Crystal & Space group & Case & Theory & Remark & Result \\
\hline
hexagonal IrLi & No. 187 & monocrystalline, zero surface specularity, mean over crystallographic orientations & PBEsol + a Boltzmann size-effect model & not checked against measurements; its bulk resistivity comes from a calculation that missed its lab check & resistivity of a 5 nm wide square wire at 295 K 1370 uOhm cm; resistivity of a 10 nm wide square wire at 295 K 839 uOhm cm; resistivity of a 20 nm wide square wire at 295 K 581 uOhm cm; resistivity of a 50 nm wide square wire at 295 K 438 uOhm cm \\
a-Si$_3$N$_4$ slab terminated by NH$_2$ (4.3 nm⁻²) and NH (4.3 nm⁻²) & - & (cyclopentadienyl)tris(dimethylamido)hafnium adsorbed on a full inhibitor layer of butanoic acid (bound by nPrCOOH + NH2* → C4H7O2* + NH3; 4.3 per nm²), 1.16 nm² periodic slab model & transition-state theory on optB88-vdW//r2SCAN+rVV10 & not checked against measurements; one patch of a glass that a learned potential made; the slab has a lower form; with estimated vibrations & activation energy of non-dissociative desorption at 250 °C (Arrhenius) 1.05 eV; base-10 logarithm of the rate constant for desorption of the intact molecule in s⁻¹ at 150 °C 6.6; base-10 logarithm of the rate constant for desorption of the intact molecule in s⁻¹ at 250 °C 9.0; base-10 logarithm of the rate constant for desorption of the intact molecule in s⁻¹ at 350 °C 10.6 \\
cubic AlAs & - & $\mathrm{Co_{Al}}$, total spin moment of 2 μB in the 0 charge state and 3 μB in the -1 charge state & r²SCAN & such values missed their lab check & luminescence band width at 0 K for capture of an electron by the defect with charge 0 0.13 eV \\
the gas-phase ligand exchange CuCl + SiH3N(CH3)2 → Cu(N(CH3)2) + SiH3Cl & - & - & collision-limit rate theory on ωB97M-V//ωB97X-D3(BJ) & not checked against measurements; no saddle was found, and the real rate may be far lower; the pair may be trapped as a complex & upper bound on log10(k$_∞$/cm³ molecule⁻¹ s⁻¹) at 100 °C -25.0; upper bound on log10(k$_∞$/cm³ molecule⁻¹ s⁻¹) at 200 °C -21.6; upper bound on log10(k$_∞$/cm³ molecule⁻¹ s⁻¹) at 300 °C -19.4; upper bound on log10(k$_∞$/cm³ molecule⁻¹ s⁻¹) at 400 °C -17.8 \\
tetragonal ordered Ge$_{0.25}$Si$_{0.75}$ & No. 115 & $\mathrm{Zn_{Ge}}$, ordered phase of the alloy & r²SCAN & may be far off, from a poor partition & QTAIM charge of the Zn atom with the defect in the -1 charge state 0.03 e; QTAIM charge of the Zn atom with the defect in the -2 charge state 0.03 e \\
the reaction Si2* → 2 Si* on Si-terminated C54-TiSi2(111) & - & - & r2SCAN+rVV10//rev-vdW-DF2 & the same calculation in rev-vdW-DF2 missed its lab check; the saddle has no imaginary mode on a rigid slab; the surface itself rearranges & transition-state energy relative to the adsorbed reactant 0.63 eV \\
monoclinic HfO$_2$(001) with 7.6 bridging OH nm⁻² & - & etch step *Hf + *OH + HF(g) → *Hf-F + H2O(g) (HF turning OH into H2O), in-plane supercell area: 1.06 nm2 & RPBE//r2SCAN+rVV10 & not checked against measurements; a better way to the gas may need less; the barrier may be largely the molecule's release from another site & overall activation energy with desorption included, taken as the largest climb from any state to a later one 0.31 eV \\
the reaction SiCl3N(C(CH3)(NCH3))(CH3)* → Me-amd* + SiCl3* on Ni/Si-terminated NiSi(111) & - & Me-amd: N,N'-dimethylacetamidinate & harmonic transition-state theory on rev-vdW-DF2 & this method missed its lab check on barriers; only an estimate, as no saddle converged & log10 of the site-normalized backward rate constant in s⁻¹ at unit coverages, 300 °C -5.5; log10 γ at 300 °C, γ = reaction probability per gas-surface collision -2.4 \\
CH$_2$C(O)O(ads) → CH$_2$(ads) + CO$_2$(ads) on Co(0001) & - & - & r2SCAN+rVV10//rev-vdW-DF2 & not checked against measurements & energy change of the surface reaction, each species adsorbed on its own 0.78 eV \\
the aqueous cleavage of the Si-Si bond of SiHF2-SiH3 (a cluster model of silicon) by F⁻ & - & 3 further explicit waters, etchant at 1 mol/L, associative path & r2SCAN-D4/SMD//B3LYP-D4 & this method missed its lab check & complexation free energy at 25 °C (reactant complex minus separated reactants) 28.5 kJ mol⁻¹; G(TS1) − G(separated reactants) for Si–F formation at 25 °C 28.8 kJ mol⁻¹; relative free energy ΔG of the adduct IM1 at 25 °C (separated reactants taken as zero) -13.3 kJ mol⁻¹; G(TS2) − ΣG(isolated reactants) for the Si–O bond-forming step at 25 °C 15.5 kJ mol⁻¹; G(INT2, adduct) − G(separated reactants) at 25 °C 11.8 kJ mol⁻¹; Gibbs energy of the third transition state relative to the separated reactants (Si-Si breaks, 25 °C) 48.1 kJ/mol \\
substitutional P at the Ru site of the Σ5 (210)[001] symmetric tilt grain boundary in CsCl-type RuAl & - & solute coverage of one atom per 1.19 nm² & RPBE & not checked against measurements & solute binding energy at the most stable site relative to a substitutional site in bulk RuAl, negative if bound -2.53 eV \\
amorphous oxide with a metal composition of In:Ga:Zn = 2:2:1 & - & O atom (bonded to 3 In and 1 Zn at 2.04 to 2.37 Å), quenched structure 6, no defects & r²SCAN & such values missed their lab check; a learned potential made the glass & ¹⁷O quadrupole coupling constant (C_Q) -5.06 MHz; quadrupole asymmetry parameter η 0.65 \\
cleavage of the Ta–O bond by aqueous Cl⁻ in the TaO(OH)$_2$-OTaO(OH)$_2$ cluster model of Ta$_2$O$_5$ & - & 3 additional explicit H₂O, etchant at 1 mol L⁻¹, path starting with binding of the new group at the metal center & r2SCAN-D4/SMD//B3LYP-D4 & this method missed its lab check; the metal has fewer neighbors than in many solids, so may react far more easily than its film; the metal may hold too few waters; ωB97M-V's barriers on metals are below measured ones; forms with a further bridge, which can be much lower, were left out & activation free energy at 25 °C (largest rise from the reactants or any earlier minimum, on or off the pathway) 62.6 kJ mol⁻¹; log10 of the Eyring rate constant per bond (s⁻¹) at 25 °C and 1 M etchant 1.8 \\
the gas-phase dissociative ionization e⁻ + SnBr2 → SnBr + Br⁺ + 2 e⁻ & - & - & B2GP-PLYP-D3(BJ)//ωB97X-D3(BJ) & not checked against measurements & thermochemical threshold E$_{th}$(0 K) 15.03 eV \\
SiO$_2$ in a low-density amorphous state & - & one He atom & transition-state theory on r2SCAN on r2SCAN+rVV10 geometries & not checked against measurements; the glass is a bond-switching model; may be far too high, as there is hardly a barrier; uncertain by an order of magnitude or more; a real film may be far more permeable; in some cells what the saddle joins is unconfirmed, or the top is approximate, as no saddle converged & log₁₀[P/(mol m⁻¹ s⁻¹ Pa⁻¹)] for the dilute gas at 25 °C, 5-cell median -12.9; log₁₀[P/(mol m⁻¹ s⁻¹ Pa⁻¹)] for the dilute gas at 200 °C, 5-cell median -12.7; log₁₀[P/(mol m⁻¹ s⁻¹ Pa⁻¹)] for the dilute gas at 400 °C, 5-cell median -12.6; log₁₀[P/(mol m⁻¹ s⁻¹ Pa⁻¹)] for the dilute gas at 900 °C, 5-cell median -12.4 \\
amorphous In-Zn oxide (In:Zn = 5:1) & - & In atom (bonded to 6 O; to 5 O without the defect; 2.84 Å from the defect) at interstitial H (charge -1; as a hydroxyl; nearest metals In at 2.7 Å, In at 2.8 Å, In at 2.8 Å, In at 2.8 Å and In at 2.9 Å) & HSE06 on r2SCAN geometries & such values missed their lab check, which had only other elements; a learned potential made the glass; metals trap two of the electrons, and in HSE06 such forms are almost never as stable as charge +1; includes a lasting rearrangement of the glass & C_Q(¹¹⁵In) 204 MHz \\
Ge–N bond cleavage in Ge(OH)$_3$-NHGe(OH)$_3$ (a cluster model of an oxidized germanium nitride surface) by HF in aqueous solution & - & with 3 extra explicit water molecules and 1 M etchant, via an associative route & PBE0-D3(BJ)/SMD//B3LYP-D4 & this method missed its lab check & product-complex free energy at 25 °C, referenced to the free reactants -14.2 kJ mol⁻¹ \\
gas-phase dissociative ionization e⁻ + GaMe2(O2CH) → GaMe2 + O2CH⁺ (rearranged) + 2 e⁻ & - & - & CCSD(T)//ωB97X-D3(BJ) & not checked against measurements & thermochemical threshold E$_{th}$(0 K) 12.71 eV \\
an O vacancy near the interface of amorphous HfO2 on amorphous InGaZn4O7 & - & 0.9 Å into the amorphous InGaZn4O7 from interface 2, total charge +1, reaction: H in the O vacancy → the vacancy + H on a nearby anion & HSE06 + transition-state theory with a kT/h prefactor & one path at one site in one model; not checked against measurements & log10 of the ZPE-corrected forward rate constant in s⁻¹ at 125 °C -0.9; log10 of the ZPE-corrected forward rate constant in s⁻¹ at 400 °C 5.0; decadic logarithm of the ZPVE-corrected rate constant of the reverse reaction in s⁻¹ at 125 °C -1.7; decadic logarithm of the ZPVE-corrected rate constant of the reverse reaction in s⁻¹ at 400 °C 4.5 \\
an isolated pair of neutral Cu and Bi atoms & - & lowest electronic state found, classical scattering by the repulsive part of the potential, by centre-of-mass energy & scalar-relativistic PBE0 & not checked against measurements & cross section for momentum transfer at an energy of 100 eV 4.75 Å²; cross section for momentum transfer at an energy of 300 eV 3.09 Å²; cross section for momentum transfer at an energy of 1000 eV 1.74 Å²; cross section for momentum transfer at an energy of 3000 eV 0.966 Å² \\
a single Ru adatom on Rh(100) & - & - & r2SCAN+rVV10 & functionals disagree on its spin & nearest-neighbour distance to Rh at the saddle point for the most facile hop 2.32 Å; adatom height at the transition state of the easiest hop, relative to the clean surface's outermost atom 1.81 Å; Bader partial charge at the lowest-barrier hop's transition state 0.25 e; size of the adatom's Hirshfeld spin moment at the activated state of the easiest hop 2.49 μ_B \\
reaction Co(tmeda)Cl2(g) + 3/2 Si2H6(g) → CoSi2(s) + tmeda(g) + SiCl2(g) + 9/2 H2(g) & - & tmeda: tetramethylethylenediamine & optB88-vdW//rev-vdW-DF2 & this method missed its lab check, putting depositions too far uphill & electronic energy of reaction -1.03 eV; ΔG$_{rxn}$ (200 °C, each gas at 1 bar) -3.44 eV; ΔG$_{rxn}$ (300 °C, each gas at 1 bar) -3.87 eV; ΔG$_{rxn}$ (400 °C, each gas at 1 bar) -4.31 eV \\
amorphous oxide with a metal composition of In:Ga:Zn = 10:1:1 & - & In atom (bonded to 6 O; to 5 O without the defect; 2.13 Å from the defect) at an O vacancy (charge +2; the missing O was bonded to 2 In and 1 Zn; nearest metals In at 2.1 Å, Zn at 2.2 Å, In at 2.6 Å, In at 3.3 Å and In at 3.4 Å) & HSE06 on r2SCAN geometries & such values missed their lab check, which had only other elements; a learned potential made the glass & C_Q(¹¹⁵In) -228 MHz \\
gas-phase ligand exchange Ir(C2H4)2Cp + AlH3 → IrH(C2H4)2 + AlH2Cp & - & - & ωB97X-D3(BJ) & - & R_Ir–C (reacting bond in reactant 1) 2.19 Å; Ir–C Mayer bond order in the first reactant (reacting bond) 1.98; Hirshfeld atomic charge on iridium in reactant 1 0.20 e; reacting Al-H bond distance in reactant 2 1.59 Å; Mayer's bond order for the reacting aluminum-hydrogen bond in the second-listed reactant 0.95; charge on the aluminum centre in the second reactant by Hirshfeld partitioning 0.49 e \\
TiN(001)/amorphous HfO$_2$/TiN(001) with an excess of 5.2 O atoms nm⁻² & - & O atom (bonded to 1 Al at 1.90 Å, 1 Ti at 1.92 Å and 1 Hf at 2.09 Å; bonded to the added Al; 1.5 Å into the amorphous HfO2 from the electrode's outer plane) at Al on N's site (0.7 Å outside the electrode's outer plane) in a stack & LAK ΔSCF on r2SCAN geometries & atoms' shifts narrowly missed their lab check; one small model of the interface; the stack has a lower, rebuilt form; includes a wider rearrangement of the stack; atoms move off their sites & defect-induced shift in the O 1s binding energy of the same atom 0.50 eV \\
diamond cubic Si & Fd-3m & Sb on Si's site next to a vacancy of Si, charge -2, spin 1/2, about D3d symmetry, nucleus: Si with 4 Si at 2.36 to 2.37 Å, 6.06 Å from the atom with the most spin, mean of 6 alike & r2SCAN on HSE06 geometries & probably depends on the cell's size; sensitive to the k-mesh; the isotropic part lacks core polarization & ²⁹Si Fermi contact term -9.89 MHz; anisotropic ²⁹Si hyperfine constant b (A∥ = a + 2b) -0.92 MHz \\
Si at an Ti site in a-Ti$_{38}$B$_{25}$N$_{37}$ & - & site-averaged & r²SCAN & not checked against measurements; a learned potential made the glass; some hops don't start from their lowest state; sites were chosen for an easy hop of the host's atom & E$_b$(solute–V_Ti), neighbouring pair, positive for attraction 0.32 eV; vacancy-mediated migration barrier into an adjacent Ti vacancy 1.03 eV; relative activation energy for vacancy hopping vs Ti (barrier difference less binding) -0.49 eV \\
tetragonal polymorph of ZrO$_2$ (P42/nmc) with carbon replacing 3.12% of the host cations & - & zero external stress, random alloy modelled by one Zr$_{31}$CO$_{64}$ SQS & r2SCAN+rVV10 & - & theoretical density 5.973 g/cc \\
pristine Cu(111) & - & ordered monolayer of the thiol C6HF5S (R-SH → RS* + ½ H2, R = pentafluorophenyl), packing density 2.6 molecules/nm², 1 per supercell & optB88-vdW on rev-vdW-DF2 geometries & not checked against measurements; without the metal adatoms that real thiolates bind & energy change per molecule on reaction of the gas with the uncoated surface (negative if energy is released) -1.46 eV \\
oxidative attack of aqueous ClO⁻ on the Si–Ge bond of the SiH$_2$(GeH$_3$)–GeH$_3$ cluster model of SiGe & - & microsolvated by 3 additional H2O, c(etchant) = 1 mol/L, oxidation in multiple steps & PBE0-D3(BJ)/SMD//B3LYP-D4 & this method missed its lab check; ωB97M-V's barriers for Ge and SiGe are far above those from measured etch rates & Gibbs free energy barrier at 25 °C (largest rise from the reactants or any preceding minimum) 51.1 kJ mol⁻¹; log10 of the Eyring rate constant per bond (s⁻¹) at 25 °C and 1 M etchant 3.8 \\
one additional C atom incorporated in an amorphous TiSi matrix & - & in one cell, at the highest saddle of the easiest endless path, with nearby atoms Si 1.87, Si 1.93, Ti 2.01, Ti 2.05, Ti 2.39 Å away, without zero-point energy & RPBE on rescaled r2SCAN geometries & not checked against measurements; for H in metallic glasses such barriers are mostly above the measured ones; a learned potential made the glass & activation energy of permeation (per atom, from diamond) 1.30 eV; activation energy for diffusion 2.12 eV \\
a-Ta2O5 slab with 4.7 OH per nm² following Mo(CO)6 → Mo(CO)5(ads) + CO(g) & - & reaction Mo(CO)5* + H2 → Mo(CO)4(H2)* + CO, surface cell area 1.27 nm², p = 10 Pa & transition-state theory on ωB97M-V//r2SCAN+rVV10 & not checked against measurements; one patch of a glass that a learned potential made; the adsorbed and transition states count from slightly different forms of the surface; the ligand could probably leave far faster unaided; the reference surface relaxed to a lower form; the saddle may be that of another motion; the slab has a lower form & common logarithm of the net per-site reaction rate in s⁻¹ at 150 °C, competition from other reactions ignored -3.2; common logarithm of the net per-site reaction rate in s⁻¹ at 250 °C, competition from other reactions ignored -1.5; common logarithm of the net per-site reaction rate in s⁻¹ at 350 °C, competition from other reactions ignored -0.3; common logarithm of the net per-site reaction rate in s⁻¹ at 450 °C, competition from other reactions ignored 0.6 \\